Simulation summary

AlGa2NO7 in Cm, #8; r2SCAN+D3(BJ) (remark: doubtful); CBM effective mass: 7.56 m₀
SnPb2SSeTe in Amm2, #38; r2SCAN; CBM effective mass: 0.38 m₀
BeHgCdSe3 in Imm2, #44; LMBJ; CBM effective mass: 0.16 m₀
Li2AgAuTiS4 in I222, #23; rev-vdW-DF2; CBM effective mass: 0.55 m₀
BaSr3Ge2Se8 in Pm, #6; r2SCAN (remark: doubtful); CBM effective mass: 0.39 m₀
SnSi5C6 in Pmm2, #25; TASK; CBM effective mass: 0.27 m₀
LiSr2NSe in P4/mmm, #123; TPSS (remark: doubtful: the gap is so narrow that the bands may be inverted); CBM effective mass: 0.18 m₀
At2I in C2, #5; rVV10; CBM effective mass: 0.64 m₀
Ca2BiInS5 in Cmc21, #36; PBEsol; CBM effective mass: 0.27 m₀
In3GaTeSeS2 in Pm; r2SCAN+D3(BJ); CBM effective mass: 0.37 m₀
YSc2In3Se6 in C2/m, #12; r2SCAN+rVV10 (remark: doubtful); CBM effective mass: 0.72 m₀
TlHSe in P-1, #2; SCAN+rVV10; CBM effective mass: 0.23 m₀
K2RbIrH6 in Fm-3m, #225; r2SCAN+D3(BJ)-ATM; CBM effective mass: 0.48 m₀
AgAl2Te3I in Cm, #8; r2SCAN+D4 (remark: doubtful); CBM effective mass: 0.40 m₀
In2Al3As4Sb in R3m, #160; HSE06; CBM effective mass: 0.08 m₀
Mg3Hg3Se2S4 in Cm, #8; PBEsol; CBM effective mass: 0.12 m₀
CdHgZn2Te4 in I-4, #82; r2SCAN; CBM effective mass: 0.07 m₀
AlAsO4 in Cmmm, #65; HSE06; CBM effective mass: 0.33 m₀
SnSiS4 in I-4, #82; GLLB-SC (remark: doubtful); CBM effective mass: 0.55 m₀
Na4AuBr3 in Cmmm, #65; GAM; CBM effective mass: 0.38 m₀
Li2SnO3 in Cmc21, #36; mBJ; CBM effective mass: 0.65 m₀
Au2GeS3 in Cc, #9; optB88-vdW; CBM effective mass: 0.21 m₀
RbKH2 in R3m, #160; PBEsol; CBM effective mass: 0.46 m₀
BiSb3S2Te4 in R3m, #160; r2SCAN+D3(BJ)-ATM; CBM effective mass: 0.16 m₀
MnHfCl6 in R-3, #148; WC (remark: doubtful); CBM effective mass: 1.26 m₀
K2InBiIBr5 in P1, #1; r2SCAN; CBM effective mass: 0.43 m₀
Sr2LaTaO6 in R-3, #148; LDA; CBM effective mass: 0.66 m₀
Sc2InGaO6 in P-3m1, #164; PBEsol; CBM effective mass: 0.28 m₀
Na3Tl2Br5 in C2/m, #12; PBEsol (remark: doubtful); CBM effective mass: 0.80 m₀
SbInF6 in R-3, #148; EV93 (remark: doubtful); CBM effective mass: 0.64 m₀
CaGeAs2O8 in C2/m; PBEsol; CBM effective mass: 0.44 m₀
InGaAlSb3 in Cm, #8; LDA; CBM effective mass: 0.02 m₀